Simulation summary

* fcc Lu: PBEsol c44 36.04 GPa
* Ag₃Cu₃N₂ (space group P4̄m2): PET-OMat-S (machine-learned potential) c44 8.36 GPa, Voigt-Reuss-Hill Poisson ratio ν_VRH 0.379, vL (polycrystal) 4.245 km s⁻¹, speed of sound (shear waves, polycrystal) 1.876 km s⁻¹, θD^el 245.2 K
* ordered Ga₀.₅Al₀.₅Sb (space group R3m): PET-OMat-S (machine-learned potential) c44 26.05 GPa, Voigt-Reuss-Hill Poisson ratio ν_VRH 0.246, theoretical Vickers hardness (Hv, empirical model) 4.439 GPa, vL (polycrystal) 4.314 km s⁻¹, speed of sound (shear waves, polycrystal) 2.504 km s⁻¹, θD^el 265.9 K; vs measured: Ga0.5Al0.5Sb (alloy, F-43m): Knoop hardness = 335 kgf/mm² (polycrystal)
* TaSiC₂ (space group P6₃mc): PET-OMat-S (machine-learned potential) c44 43.85 GPa, Voigt-Reuss-Hill Poisson ratio ν_VRH 0.311, vL (polycrystal) 6.197 km s⁻¹, speed of sound (shear waves, polycrystal) 3.244 km s⁻¹, θD^el 466.8 K
* Rh₆PtNi (space group P6̄m2): MACE-MPA-0 (machine-learned potential) c44 72.43 GPa, Voigt-Reuss-Hill Poisson ratio ν_VRH 0.327, vL (polycrystal) 5.406 km s⁻¹, speed of sound (shear waves, polycrystal) 2.742 km s⁻¹, θD^el 379.5 K
* GaSbO₄ (space group P3₁21): SevenNet-0 (machine-learned potential) c44 17.36 GPa, Voigt-Reuss-Hill Poisson ratio ν_VRH 0.277, vL (polycrystal) 3.120 km s⁻¹, speed of sound (shear waves, polycrystal) 1.732 km s⁻¹, θD^el 227.2 K
* anti-Ruddlesden–Popper Ca4As2O (space group I4/mmm): PET-OMAD-S (machine-learned potential) c44 39.03 GPa, Voigt-Reuss-Hill Poisson ratio ν_VRH 0.208, vL (polycrystal) 5.755 km s⁻¹, speed of sound (shear waves, polycrystal) 3.495 km s⁻¹, θD^el 409.7 K
* rock-salt TiN (space group Fm-3m): r²SCAN c44 176.5 GPa, Voigt-Reuss-Hill Poisson ratio ν_VRH 0.226, vL (polycrystal) 10.21 km s⁻¹, speed of sound (shear waves, polycrystal) 6.075 km s⁻¹, θD^el 944.6 K; vs measured: C44 = 163 GPa (cubic), Poisson's ratio = 0.222 (ceramic, hot isostatically pressed at 180 MPa, about 99.3% dense, vibrating discs), longitudinal speed of sound = 9.4 km/s (Brillouin scattering), transverse speed of sound = 5.72 km/s (Brillouin scattering), Debye temperature = 650 K
* CaVSi (space group P4/nmm): MACE-MPA-0 (machine-learned potential) c44 31.36 GPa, Voigt-Reuss-Hill Poisson ratio ν_VRH 0.302, vL (polycrystal) 5.342 km s⁻¹, speed of sound (shear waves, polycrystal) 2.846 km s⁻¹, θD^el 342.8 K
* KZn₄As₃ (space group P4/mmm): PBEsol c44 10.29 GPa, Voigt-Reuss-Hill Poisson ratio ν_VRH 0.299, vL (polycrystal) 3.395 km s⁻¹, speed of sound (shear waves, polycrystal) 1.819 km s⁻¹, θD^el 218.3 K
* Fe2Co3Pt7Mn2 (space group P4mm): SevenNet-0 (machine-learned potential) c44 77.18 GPa, Voigt-Reuss-Hill Poisson ratio ν_VRH 0.254, vL (polycrystal) 3.163 km s⁻¹, speed of sound (shear waves, polycrystal) 1.817 km s⁻¹, θD^el 250.8 K
* TiWAl₂ (space group P4/mmm): EAM (force field) c44 32.93 GPa, Voigt-Reuss-Hill Poisson ratio ν_VRH 0.394, vL (polycrystal) 4.546 km s⁻¹, speed of sound (shear waves, polycrystal) 1.904 km s⁻¹, θD^el 247.2 K
* ordered Cd₀.₅Zn₀.₅S₀.₇₅Se₀.₂₅ (space group P3m1): PET-OMAD-S (machine-learned potential) c44 19.21 GPa
* Ga5PAs4 (space group I-4m2): MACE-MPA-0 (machine-learned potential) c44 48.11 GPa, Voigt-Reuss-Hill Poisson ratio ν_VRH 0.274, theoretical Vickers hardness (Hv, empirical model) 5.521 GPa, vL (polycrystal) 4.899 km s⁻¹, speed of sound (shear waves, polycrystal) 2.734 km s⁻¹, θD^el 318.4 K
* Ga₃P₂As (space group I4̄m2): GFN1-xTB (tight binding) c44 44.22 GPa, Voigt-Reuss-Hill Poisson ratio ν_VRH 0.271, theoretical Vickers hardness (Hv, empirical model) 5.318 GPa, vL (polycrystal) 5.179 km s⁻¹, speed of sound (shear waves, polycrystal) 2.905 km s⁻¹, θD^el 338.7 K
* Mg₂InGaO₅ (space group P6₃/mmc): SevenNet-l3i5 (machine-learned potential) c44 49.96 GPa, Voigt-Reuss-Hill Poisson ratio ν_VRH 0.331, vL (polycrystal) 6.505 km s⁻¹, speed of sound (shear waves, polycrystal) 3.267 km s⁻¹, θD^el 474.4 K